We ran r2SCAN with spin–orbit coupling on CB electrons in orthorhombic BaCu2SiTe4 in I222 (remark: The undoped crystal's own electrons and holes change the coefficient by 10 μV/K or more up to 10¹⁸ per cm³ at 300 K, up to 10¹⁹ at 600 K and up to 10¹⁹ at 900 K, and the second set's often at heavier doping and lower temperature too. Those values hang on the gap, and on giving electrons and holes the same relaxation time. r2SCAN usually makes a gap too narrow. HSE06 gives these bands a gap of 0.59 eV) and found that its Seebeck coefficient at 600 K and a carrier concentration of 1e+18 cm⁻³ is -49 μV K⁻¹, its Seebeck coefficient at 600 K and a carrier concentration of 1e+19 cm⁻³ is -134 μV K⁻¹ and its Seebeck coefficient at 600 K and a carrier concentration of 1e+20 cm⁻³ is -91 μV K⁻¹.

We ran r2SCAN with spin–orbit coupling on mobile holes (h⁺) in orthorhombic Cs2TeOF4 in Cmcm (remark: The holes are so heavy that they may hop rather than move in bands, which the calculation assumes) and found that its Seebeck coefficient at 600 K and a carrier concentration of 1e+18 cm⁻³ is 887 μV K⁻¹, its Seebeck coefficient at 600 K and a carrier concentration of 1e+19 cm⁻³ is 689 μV K⁻¹, its Seebeck coefficient at 600 K and a carrier concentration of 1e+20 cm⁻³ is 490 μV K⁻¹ and its Seebeck coefficient at 600 K and a carrier concentration of 1e+21 cm⁻³ is 291 μV K⁻¹.

We ran HSE06 with spin–orbit coupling on mobile holes (h⁺) in monoclinic InGaTe3 in Cc and found that its Seebeck coefficient at 600 K and a carrier concentration of 1e+18 cm⁻³ is 499 μV K⁻¹, its Seebeck coefficient at 600 K and a carrier concentration of 1e+19 cm⁻³ is 307 μV K⁻¹, its Seebeck coefficient at 600 K and a carrier concentration of 1e+20 cm⁻³ is 153 μV K⁻¹ and its Seebeck coefficient at 600 K and a carrier concentration of 1e+21 cm⁻³ is 60 μV K⁻¹.

When holes in BeGeAsP in I212121 is calculated with HSE06 with spin–orbit coupling, the Seebeck coefficient at 600 K and a carrier concentration of 1e+18 cm⁻³ is 554 μV K⁻¹, the Seebeck coefficient at 600 K and a carrier concentration of 1e+19 cm⁻³ is 360 μV K⁻¹, the Seebeck coefficient at 600 K and a carrier concentration of 1e+20 cm⁻³ is 188 μV K⁻¹ and the Seebeck coefficient at 600 K and a carrier concentration of 1e+21 cm⁻³ is 71 μV K⁻¹.

When CB electrons in hexagonal InAl11O17 in P63/mmc is calculated with r2SCAN with spin–orbit coupling, the Seebeck coefficient at 600 K and a carrier concentration of 1e+18 cm⁻³ is -710 μV K⁻¹, the Seebeck coefficient at 600 K and a carrier concentration of 1e+19 cm⁻³ is -511 μV K⁻¹, the Seebeck coefficient at 600 K and a carrier concentration of 1e+20 cm⁻³ is -312 μV K⁻¹ and the Seebeck coefficient at 600 K and a carrier concentration of 1e+21 cm⁻³ is -112 μV K⁻¹.

When holes in HoHO in F-43m is calculated with r2SCAN with spin–orbit coupling, the Seebeck coefficient at 600 K and a carrier concentration of 1e+18 cm⁻³ is 850 μV K⁻¹, the Seebeck coefficient at 600 K and a carrier concentration of 1e+19 cm⁻³ is 652 μV K⁻¹, the Seebeck coefficient at 600 K and a carrier concentration of 1e+20 cm⁻³ is 453 μV K⁻¹ and the Seebeck coefficient at 600 K and a carrier concentration of 1e+21 cm⁻³ is 257 μV K⁻¹.

When CB electrons in benitoite-type KCaP3O9 is calculated with HSE06 with spin–orbit coupling, the Seebeck coefficient at 600 K and a carrier concentration of 1e+18 cm⁻³ is -502 μV K⁻¹, the Seebeck coefficient at 600 K and a carrier concentration of 1e+19 cm⁻³ is -306 μV K⁻¹ and the Seebeck coefficient at 600 K and a carrier concentration of 1e+20 cm⁻³ is -133 μV K⁻¹.

When CB electrons in hexagonal Sr4Ta2O9 in P63/m is calculated with r2SCAN with spin–orbit coupling, the Seebeck coefficient at 600 K and a carrier concentration of 1e+18 cm⁻³ is -628 μV K⁻¹, the Seebeck coefficient at 600 K and a carrier concentration of 1e+19 cm⁻³ is -431 μV K⁻¹, the Seebeck coefficient at 600 K and a carrier concentration of 1e+20 cm⁻³ is -241 μV K⁻¹ and the Seebeck coefficient at 600 K and a carrier concentration of 1e+21 cm⁻³ is -92 μV K⁻¹.

We ran r2SCAN with spin–orbit coupling on electrons in Mg2Ir5AlB2 in P4/mbm (remark: The undoped crystal's own electrons and holes change the coefficient by 10 μV/K or more up to 10²¹ per cm³ at 300 K, up to 10²¹ at 600 K and up to 10²¹ at 900 K, and the second set's often at heavier doping and lower temperature too. Those values, of which some even have their sign reversed, hang on the overlap, and on giving electrons and holes the same relaxation time. r2SCAN can close a real gap) and found that its Seebeck coefficient at 600 K and a carrier concentration of 1e+18 cm⁻³ is 9 μV K⁻¹, its Seebeck coefficient at 600 K and a carrier concentration of 1e+19 cm⁻³ is 9 μV K⁻¹, its Seebeck coefficient at 600 K and a carrier concentration of 1e+20 cm⁻³ is 9 μV K⁻¹ and its Seebeck coefficient at 600 K and a carrier concentration of 1e+21 cm⁻³ is 10 μV K⁻¹.

When mobile holes (h⁺) in monoclinic Pb2PdCl6 in P21/c is calculated with r2SCAN with spin–orbit coupling, the Seebeck coefficient at 600 K and a carrier concentration of 1e+18 cm⁻³ is 749 μV K⁻¹, the Seebeck coefficient at 600 K and a carrier concentration of 1e+19 cm⁻³ is 551 μV K⁻¹, the Seebeck coefficient at 600 K and a carrier concentration of 1e+20 cm⁻³ is 352 μV K⁻¹ and the Seebeck coefficient at 600 K and a carrier concentration of 1e+21 cm⁻³ is 150 μV K⁻¹.

We ran r2SCAN with spin–orbit coupling on mobile holes (h⁺) in monoclinic Bi3In5S12 in C2/m and found that its Seebeck coefficient at 600 K and a carrier concentration of 1e+18 cm⁻³ is 687 μV K⁻¹, its Seebeck coefficient at 600 K and a carrier concentration of 1e+19 cm⁻³ is 489 μV K⁻¹, its Seebeck coefficient at 600 K and a carrier concentration of 1e+20 cm⁻³ is 291 μV K⁻¹ and its Seebeck coefficient at 600 K and a carrier concentration of 1e+21 cm⁻³ is 102 μV K⁻¹.

When electrons in CaIr2P2 in P3221 is calculated with r2SCAN with spin–orbit coupling (remark: The undoped crystal's own electrons and holes change the coefficient by 10 μV/K or more up to 10¹⁸ per cm³ at 300 K, up to 10¹⁹ at 600 K and up to 10²⁰ at 900 K, and the second set's often at heavier doping and lower temperature too. Those values hang on the gap, and on giving electrons and holes the same relaxation time. r2SCAN usually makes a gap too narrow. HSE06 gives these bands a gap of 0.57 eV), the Seebeck coefficient at 600 K and a carrier concentration of 1e+18 cm⁻³ is -72 μV K⁻¹, the Seebeck coefficient at 600 K and a carrier concentration of 1e+19 cm⁻³ is -209 μV K⁻¹, the Seebeck coefficient at 600 K and a carrier concentration of 1e+20 cm⁻³ is -300 μV K⁻¹ and the Seebeck coefficient at 600 K and a carrier concentration of 1e+21 cm⁻³ is -134 μV K⁻¹.

We ran r2SCAN with spin–orbit coupling on CB electrons in monoclinic Na2TiOS2 in P21/c (remark: The electrons are so heavy that they may hop rather than move in bands, which the calculation assumes) and found that its Seebeck coefficient at 600 K and a carrier concentration of 1e+18 cm⁻³ is -825 μV K⁻¹, its Seebeck coefficient at 600 K and a carrier concentration of 1e+19 cm⁻³ is -626 μV K⁻¹, its Seebeck coefficient at 600 K and a carrier concentration of 1e+20 cm⁻³ is -428 μV K⁻¹ and its Seebeck coefficient at 600 K and a carrier concentration of 1e+21 cm⁻³ is -229 μV K⁻¹.

We ran r2SCAN with spin–orbit coupling on CB electrons in rhombohedral Ba2Sr(PO4)2 in R-3m and found that its Seebeck coefficient at 600 K and a carrier concentration of 1e+18 cm⁻³ is -702 μV K⁻¹, its Seebeck coefficient at 600 K and a carrier concentration of 1e+19 cm⁻³ is -504 μV K⁻¹, its Seebeck coefficient at 600 K and a carrier concentration of 1e+20 cm⁻³ is -308 μV K⁻¹ and its Seebeck coefficient at 600 K and a carrier concentration of 1e+21 cm⁻³ is -130 μV K⁻¹.

We ran r2SCAN with spin–orbit coupling on mobile holes (h⁺) in NASICON-type silver titanium phosphate and found that its Seebeck coefficient at 600 K and a carrier concentration of 1e+18 cm⁻³ is 776 μV K⁻¹, its Seebeck coefficient at 600 K and a carrier concentration of 1e+19 cm⁻³ is 577 μV K⁻¹, its Seebeck coefficient at 600 K and a carrier concentration of 1e+20 cm⁻³ is 380 μV K⁻¹ and its Seebeck coefficient at 600 K and a carrier concentration of 1e+21 cm⁻³ is 188 μV K⁻¹.

When CB electrons in monoclinic Mg(HSeO3)2 (magnesium hydrogen selenite) in P21/c is calculated with HSE06 with spin–orbit coupling, the Seebeck coefficient at 600 K and a carrier concentration of 1e+18 cm⁻³ is -675 μV K⁻¹, the Seebeck coefficient at 600 K and a carrier concentration of 1e+19 cm⁻³ is -477 μV K⁻¹, the Seebeck coefficient at 600 K and a carrier concentration of 1e+20 cm⁻³ is -283 μV K⁻¹ and the Seebeck coefficient at 600 K and a carrier concentration of 1e+21 cm⁻³ is -116 μV K⁻¹.

When CB electrons in tetragonal Ag5BiF8 in I-4m2 is calculated with r2SCAN with spin–orbit coupling, the Seebeck coefficient at 600 K and a carrier concentration of 1e+18 cm⁻³ is -663 μV K⁻¹, the Seebeck coefficient at 600 K and a carrier concentration of 1e+19 cm⁻³ is -465 μV K⁻¹, the Seebeck coefficient at 600 K and a carrier concentration of 1e+20 cm⁻³ is -268 μV K⁻¹ and the Seebeck coefficient at 600 K and a carrier concentration of 1e+21 cm⁻³ is -92 μV K⁻¹.

We ran HSE06 with spin–orbit coupling on electrons in Cd(C4H3N2Cl)2(SCN)2 in P-1 and found that its Seebeck coefficient at 600 K and a carrier concentration of 1e+18 cm⁻³ is -705 μV K⁻¹, its Seebeck coefficient at 600 K and a carrier concentration of 1e+19 cm⁻³ is -506 μV K⁻¹, its Seebeck coefficient at 600 K and a carrier concentration of 1e+20 cm⁻³ is -309 μV K⁻¹ and its Seebeck coefficient at 600 K and a carrier concentration of 1e+21 cm⁻³ is -122 μV K⁻¹.

When holes in InMoO4F in C2/m is calculated with HSE06 with spin–orbit coupling (remark: The holes are so heavy that they may hop rather than move in bands, which the calculation assumes), the Seebeck coefficient at 600 K and a carrier concentration of 1e+18 cm⁻³ is 812 μV K⁻¹, the Seebeck coefficient at 600 K and a carrier concentration of 1e+19 cm⁻³ is 613 μV K⁻¹, the Seebeck coefficient at 600 K and a carrier concentration of 1e+20 cm⁻³ is 415 μV K⁻¹ and the Seebeck coefficient at 600 K and a carrier concentration of 1e+21 cm⁻³ is 216 μV K⁻¹.

When mobile holes (h⁺) in orthorhombic YOF (yttrium oxide fluoride) in Pnma is calculated with HSE06 with spin–orbit coupling, the Seebeck coefficient at 600 K and a carrier concentration of 1e+18 cm⁻³ is 828 μV K⁻¹, the Seebeck coefficient at 600 K and a carrier concentration of 1e+19 cm⁻³ is 630 μV K⁻¹, the Seebeck coefficient at 600 K and a carrier concentration of 1e+20 cm⁻³ is 433 μV K⁻¹ and the Seebeck coefficient at 600 K and a carrier concentration of 1e+21 cm⁻³ is 244 μV K⁻¹.

We ran HSE06 with spin–orbit coupling on CB electrons in rhombohedral GaAlF6 in R-3 and found that its Seebeck coefficient at 600 K and a carrier concentration of 1e+18 cm⁻³ is -510 μV K⁻¹, its Seebeck coefficient at 600 K and a carrier concentration of 1e+19 cm⁻³ is -314 μV K⁻¹ and its Seebeck coefficient at 600 K and a carrier concentration of 1e+20 cm⁻³ is -136 μV K⁻¹.

We ran HSE06 with spin–orbit coupling on mobile holes (h⁺) in monoclinic Sr2SnF8 in C2/m and found that its Seebeck coefficient at 600 K and a carrier concentration of 1e+18 cm⁻³ is 769 μV K⁻¹, its Seebeck coefficient at 600 K and a carrier concentration of 1e+19 cm⁻³ is 570 μV K⁻¹, its Seebeck coefficient at 600 K and a carrier concentration of 1e+20 cm⁻³ is 372 μV K⁻¹ and its Seebeck coefficient at 600 K and a carrier concentration of 1e+21 cm⁻³ is 170 μV K⁻¹.

When CB electrons in cubic Ba2MgTeO6 in Fm-3m is calculated with HSE06 with spin–orbit coupling, the Seebeck coefficient at 600 K and a carrier concentration of 1e+18 cm⁻³ is -452 μV K⁻¹, the Seebeck coefficient at 600 K and a carrier concentration of 1e+19 cm⁻³ is -259 μV K⁻¹ and the Seebeck coefficient at 600 K and a carrier concentration of 1e+20 cm⁻³ is -97 μV K⁻¹.

We ran r2SCAN with spin–orbit coupling on CB electrons in trigonal WSeS (tungsten sulfide selenide) in P-3m1 (remark: The undoped crystal's own electrons and holes change the coefficient by 10 μV/K or more up to 10¹⁹ per cm³ at 900 K, and the second set's often at heavier doping and lower temperature too. Those values hang on the gap, and on giving electrons and holes the same relaxation time. r2SCAN usually makes a gap too narrow. HSE06 gives these bands a gap of 0.96 eV) and found that its Seebeck coefficient at 600 K and a carrier concentration of 1e+18 cm⁻³ is -563 μV K⁻¹, its Seebeck coefficient at 600 K and a carrier concentration of 1e+19 cm⁻³ is -372 μV K⁻¹, its Seebeck coefficient at 600 K and a carrier concentration of 1e+20 cm⁻³ is -178 μV K⁻¹ and its Seebeck coefficient at 600 K and a carrier concentration of 1e+21 cm⁻³ is -68 μV K⁻¹.

We ran HSE06 with spin–orbit coupling on electrons in KYP2O7 in Cmcm and found that its Seebeck coefficient at 600 K and a carrier concentration of 1e+18 cm⁻³ is -499 μV K⁻¹, its Seebeck coefficient at 600 K and a carrier concentration of 1e+19 cm⁻³ is -303 μV K⁻¹ and its Seebeck coefficient at 600 K and a carrier concentration of 1e+20 cm⁻³ is -129 μV K⁻¹.

We ran r2SCAN with spin–orbit coupling on mobile holes (h⁺) in wurtzite-stannite Ag2ZnSiS4 and found that its Seebeck coefficient at 600 K and a carrier concentration of 1e+18 cm⁻³ is 664 μV K⁻¹, its Seebeck coefficient at 600 K and a carrier concentration of 1e+19 cm⁻³ is 466 μV K⁻¹, its Seebeck coefficient at 600 K and a carrier concentration of 1e+20 cm⁻³ is 274 μV K⁻¹ and its Seebeck coefficient at 600 K and a carrier concentration of 1e+21 cm⁻³ is 110 μV K⁻¹.

We ran r2SCAN with spin–orbit coupling on mobile holes (h⁺) in monoclinic TeSe3O9 in Cc (remark: The holes are so heavy that they may hop rather than move in bands, which the calculation assumes) and found that its Seebeck coefficient at 600 K and a carrier concentration of 1e+18 cm⁻³ is 788 μV K⁻¹, its Seebeck coefficient at 600 K and a carrier concentration of 1e+19 cm⁻³ is 590 μV K⁻¹, its Seebeck coefficient at 600 K and a carrier concentration of 1e+20 cm⁻³ is 391 μV K⁻¹ and its Seebeck coefficient at 600 K and a carrier concentration of 1e+21 cm⁻³ is 188 μV K⁻¹.

We ran HSE06 with spin–orbit coupling on CB electrons in triclinic MoTe4Br in P-1 and found that its Seebeck coefficient at 600 K and a carrier concentration of 1e+18 cm⁻³ is -634 μV K⁻¹, its Seebeck coefficient at 600 K and a carrier concentration of 1e+19 cm⁻³ is -436 μV K⁻¹, its Seebeck coefficient at 600 K and a carrier concentration of 1e+20 cm⁻³ is -245 μV K⁻¹ and its Seebeck coefficient at 600 K and a carrier concentration of 1e+21 cm⁻³ is -82 μV K⁻¹.

We ran HSE06 with spin–orbit coupling on CB electrons in tetragonal RbZn4P3 in P4/mmm and found that its Seebeck coefficient at 600 K and a carrier concentration of 1e+18 cm⁻³ is -477 μV K⁻¹, its Seebeck coefficient at 600 K and a carrier concentration of 1e+19 cm⁻³ is -279 μV K⁻¹ and its Seebeck coefficient at 600 K and a carrier concentration of 1e+20 cm⁻³ is -92 μV K⁻¹.

We ran HSE06 with spin–orbit coupling on CB electrons in monoclinic Cs4Sb2O5 in Cm and found that its Seebeck coefficient at 600 K and a carrier concentration of 1e+18 cm⁻³ is -709 μV K⁻¹, its Seebeck coefficient at 600 K and a carrier concentration of 1e+19 cm⁻³ is -511 μV K⁻¹, its Seebeck coefficient at 600 K and a carrier concentration of 1e+20 cm⁻³ is -317 μV K⁻¹ and its Seebeck coefficient at 600 K and a carrier concentration of 1e+21 cm⁻³ is -142 μV K⁻¹.

We ran r2SCAN with spin–orbit coupling on mobile holes (h⁺) in monoclinic Nb2PdS5 in C2/m (remark: The undoped crystal's own electrons and holes change the coefficient by 10 μV/K or more up to 10²¹ per cm³ at 300 K, up to 10²¹ at 600 K and up to 10²¹ at 900 K, and the second set's often at heavier doping and lower temperature too. Those values, of which some even have their sign reversed, hang on the overlap, and on giving electrons and holes the same relaxation time. r2SCAN can close a real gap. HSE06 gives these bands no gap) and found that its Seebeck coefficient at 600 K and a carrier concentration of 1e+18 cm⁻³ is -9 μV K⁻¹, its Seebeck coefficient at 600 K and a carrier concentration of 1e+19 cm⁻³ is -9 μV K⁻¹, its Seebeck coefficient at 600 K and a carrier concentration of 1e+20 cm⁻³ is -6 μV K⁻¹ and its Seebeck coefficient at 600 K and a carrier concentration of 1e+21 cm⁻³ is 13 μV K⁻¹.

We ran HSE06 with spin–orbit coupling on electrons in ScSbSe3 in R3m and found that its Seebeck coefficient at 600 K and a carrier concentration of 1e+18 cm⁻³ is -516 μV K⁻¹, its Seebeck coefficient at 600 K and a carrier concentration of 1e+19 cm⁻³ is -321 μV K⁻¹, its Seebeck coefficient at 600 K and a carrier concentration of 1e+20 cm⁻³ is -154 μV K⁻¹ and its Seebeck coefficient at 600 K and a carrier concentration of 1e+21 cm⁻³ is -92 μV K⁻¹.